Computed values

| compound | symmetry | case | theory | remark | result | measured |
|---|---|---|---|---|---|---|
| GeHg$_2$P$_4$Si | I$\bar{4}$, no. 82 | - | DFT-r2SCAN | - | strongest infrared line 456 cm-1; strongest infrared line's intensity 1019 km/mol; total infrared intensity 2980 km/mol; highest polar longitudinal frequency 472 cm-1 | - |
| MoO$_6$W | R3m, no. 160 | - | DFT-r2SCAN | has imaginary modes; without LO-TO splitting | highest zone-center phonon frequency 1060 cm-1 | - |
| sodium monosilicide | C2/c, no. 15 | conduction-band electrons | r2SCAN+SOC | - | highest power factor over relaxation time (300 K) 23 ×10¹⁰ W/(m K² s); highest power factor over relaxation time (600 K) 61 ×10¹⁰ W/(m K² s); highest power factor over relaxation time (900 K) 84 ×10¹⁰ W/(m K² s) | - |
| BiPSnSr$_2$ | P2$_1$/m, no. 11 | - | r2SCAN+SOC | The undoped crystal's own electrons and holes change the coefficient by 10 μV/K or more up to 10¹⁹ per cm³ at 600 K and up to 10²⁰ at 900 K, and the second set's often at heavier doping and lower temperature too. Those values, of which some even have their sign reversed, hang on the gap, and on giving electrons and holes the same relaxation time. r2SCAN usually makes a gap too narrow. HSE06 gives these bands a gap of 0.40 eV | undoped Seebeck coefficient (third, 300 K) -72 μV/K; undoped Seebeck coefficient (third, 600 K) -51 μV/K; undoped Seebeck coefficient (third, 900 K) -53 μV/K | - |
| CoGe$_2$Sm | Cmcm, no. 63 | - | DFT-r2SCAN | - | highest phonon frequency 310 cm-1; mean phonon frequency 160 cm-1; Debye temperature of the mean phonon frequency 307 K; widest phonon gap 12 cm-1; zero point energy 29.8 meV/atom; isochoric specific heat at 298 K 0.266 J/(g K) | - |
| Suzuki phase Cl$_8$MnNa$_6$ | - | - | r2SCAN+U | - | rms displacement along one axis at 298 K (Na) 0.146 Å; rms displacement along one axis at 298 K (Mn) 0.125 Å; rms displacement along one axis at 298 K (Cl) 0.130 Å | - |
| Mg$_3$Nb$_6$O$_{11}$ | P$\bar{3}$m1, no. 164 | - | DFT-r2SCAN | without LO-TO splitting | highest zone-center phonon frequency 709 cm-1 | - |
| GeMgSr | Pnma, no. 62 | - | DFT-r2SCAN | - | highest polar longitudinal frequency 258 cm-1 | - |
| Ba2HfTe2S2 | I4/mmm | - | r2SCAN+SOC | The undoped crystal's own electrons and holes change the coefficient by 10 μV/K or more up to 10¹⁸ per cm³ at 300 K, up to 10¹⁹ at 600 K and up to 10²⁰ at 900 K, and the second set's often at heavier doping and lower temperature too. Those values, of which some even have their sign reversed, hang on the gap, and on giving electrons and holes the same relaxation time. r2SCAN usually makes a gap too narrow. HSE06 gives these bands a gap of 0.56 eV | undoped Seebeck coefficient (a, 300 K) -319 μV/K; undoped Seebeck coefficient (a, 600 K) -205 μV/K; undoped Seebeck coefficient (a, 900 K) -166 μV/K; undoped Seebeck coefficient (c, 300 K) 576 μV/K; undoped Seebeck coefficient (c, 600 K) 407 μV/K; undoped Seebeck coefficient (c, 900 K) 360 μV/K | - |
| alpha-Bi$_2$Pd | - | - | PBEsol+SOC | - | root mean square Fermi speed 0.61 ×10⁶ m/s; coupling weighted logarithmic mean phonon energy 7.4 meV; coupling weighted root mean square phonon energy 8.9 meV; lambda times mean square phonon energy 40 meV²; phonon energy below which half of lambda lies 7.6 meV; highest phonon energy 21 meV | - |
| Sc5Si3 | P63/mcm | at 600 K | DFT-r2SCAN | - | frequency below which heat is carried (50%) 89 cm-1; frequency below which heat is carried (90%) 195 cm-1 | - |
| Mg2GaVO6 | R3 | at 600 K | DFT-r2SCAN | - | cubic forces at classical thermal displacements percent of harmonic 22; four phonon percent of heat carrying phonons scattering 31; tunnelling percent of conductivity 39 | - |
| AlS$_5$Sr$_2$Y | Cmc2$_1$, no. 36 | conduction-band electrons | r2SCAN+SOC | - | Seebeck coefficient at 900 K (doping 1e+18 per cm³) -579 μV/K; Seebeck coefficient at 900 K (doping 1e+19 per cm³) -381 μV/K; Seebeck coefficient at 900 K (doping 1e+20 per cm³) -193 μV/K; Seebeck coefficient at 900 K (doping 1e+21 per cm³) -50 μV/K | - |
| B1 silver monofluoride | - | - | DFT-r2SCAN | has imaginary modes; without LO-TO splitting | highest zone-center phonon frequency 192 cm-1 | zone-centre TO phonon 176 cm⁻¹ (low temperature) |
| Ba$_3$O$_{12}$SrW$_2$Zn$_2$ | R3m, no. 160 | - | DFT-r2SCAN | - | mean on site force constant (Ba) 120 N/m; mean on site force constant (Sr) 64 N/m; mean on site force constant (Zn) 114 N/m; mean on site force constant (W) 612 N/m; mean on site force constant (O) 188 N/m | - |
| HgLaO$_8$Tc$_2$ | P$\bar{3}$m1, no. 164 | - | r2SCAN+rVV10 | has imaginary modes; without LO-TO splitting | highest zone-center phonon frequency 956 cm-1 | - |